First-principles data

Ag$_8$Zn$_4$Ga (No. 12); r2SCAN meta-GGA; reflectivity for light of wavelength 450 nm: 72 %; reflectivity for light of wavelength 550 nm: 75 %; reflectivity for light of wavelength 633 nm: 78 %; reflectivity for light of wavelength 650 nm: 79 %
Sc$_2$Pt$_2$InAl$_3$ (No. 8); r2SCAN meta-GGA; elastic stiffness C44: 93.1 GPa; elastic stiffness C55: 66.3 GPa; elastic stiffness C66: 49.3 GPa; elastic stiffness C15: 1.0 GPa; elastic stiffness C25: -1.4 GPa; elastic stiffness C35: 2.7 GPa
Mg2Pd5GaSi2 (P4/mbm); r2SCAN meta-GGA; plasma frequency ω$_p$: 3.94 eV; rms Fermi velocity ⟨v_F²⟩^(1/2): 5.45 ×10⁵ m/s; electrical resistivity times electron MFP: 18.7 ×10⁻¹⁶ Ω m²; lowest plasma frequency ω$_p$: 3.27 eV; ω$_p$,max: 5.01 eV; ρλ product along the best axis: 12.6 ×10⁻¹⁶ Ω m²
Ba$_2$SnSe$_3$F$_2$ (No. 62); r2SCAN + spin-orbit coupling; energy separation of the spin-split valence bands: 0.00 meV; spin-splitting parameter α of the valence band: 0.00 eV Å; SOC-induced conduction-band spin splitting: 0.00 meV; conduction-band spin-splitting coefficient α: 0.00 eV Å
Li$_2$VCl$_4$ (No. 65); r2SCAN+U; magnetic moment: 0.00 Bohr magnetons per atom
Rb2LiTiF6 (Immm); r2SCAN+U; effective mass of electrons along the crystallographic a axis: 12 m0; m$_e$*[010]: 29 m0
Ag$_3$PbCl$_8$ (No. 8); r2SCAN+rVV10; total spin magnetization with SOC: 2.04 μB per formula unit
Rb$_2$Te$_5$ (No. 12); r2SCAN+rVV10; bulk-to-shear modulus ratio: 1.97; longitudinal elastic wave velocity (v$_l$): 2.48 km/s; shear-wave speed c$_s$: 1.37 km/s; mean sound velocity v$_m$: 1.52 km/s; Debye temp.: 134 K; amorphous limit of the lattice thermal conductivity: 0.25 W m-1 K-1